clean aluminum (111) surface, ordered monolayer of the phosphonic acid C4H11O3P (R-PO(OH)2 → RPO3H* + ½ H2, R = butyl), grafting density 3.63 molecules/nm², 1 per simulation cell by rev-vdW-DF2 (remark: not checked against measurements) -> φ (uncoated substrate) 4.25 eV
clean iridium (111) surface, ordered monolayer of the carboxylic acid C12H25NO2 (R-COOH → RCOO* + ½ H2, R = 11-aminoundecyl), grafting density 5.24 molecules/nm², 1 per simulation cell by r2SCAN+rVV10 on rev-vdW-DF2 geometries (remark: not checked against measurements) -> φ (uncoated substrate) 5.64 eV
bare θ-TaN(0001), Ta termination, ordered monolayer of the phosphonic acid C10H6F17O3P (R-PO(OH)2 → RPO3H* + ½ H2, R = 1H,1H,2H,2H-perfluorodecyl), grafting density 2.69 molecules/nm², 1 per simulation cell by optB88-vdW on rev-vdW-DF2 geometries (remark: not checked against measurements; noisy by about 0.05 eV) -> φ (uncoated substrate) 5.27 eV
clean rhenium (0001) surface, ordered monolayer of the carboxylic acid C13H26O2 (R-COOH → RCOO* + ½ H2, R = dodecyl), grafting density 5.08 molecules/nm², 1 per simulation cell by optB88-vdW on rev-vdW-DF2 geometries (remark: not checked against measurements; noisy by about 0.05 eV) -> φ (uncoated substrate) 5.25 eV
bare Cu(110), ordered monolayer of the phosphonic acid C18H39O3P (R-PO(OH)2 → RPO3H* + ½ H2, R = octadecyl), 4.46 molecules per nm², 2 per cell by r2SCAN+rVV10 on rev-vdW-DF2 geometries (remark: not checked against measurements) -> φ (uncoated substrate) 4.55 eV
bare Pt(111), ordered monolayer of the sulfonic acid C4H10O3S (R-SO3H → RSO3* + ½ H2, R = butyl), 5 molecules per nm², 1 per cell by BEEF-vdW on rev-vdW-DF2 geometries (remark: not checked against measurements) -> φ (uncoated substrate) 5.92 eV
pristine NiAl(110), ordered monolayer of the phosphonic acid C8H19O3P (R-PO(OH)2 → RPO3* + H2, R = octyl), grafting density 3.46 molecules/nm², 2 per simulation cell by rev-vdW-DF2 (remark: not checked against measurements) -> φ (uncoated substrate) 4.91 eV